MACE-MPA-0+D3(BJ) (machine-learned potential) predicts that Al1 La2 O6 Sc1 in I4/m (uniaxial [100] strain of -1%) has a strain energy per atom of 0.903 meV per atom and an axial stress under uniaxial loading (tensile positive) of -2.436 GPa.
PET-OMat-S (machine-learned potential) gives As1 Bi1 La1 Mn1 in I4/mmm a B_0 of 60 GPa.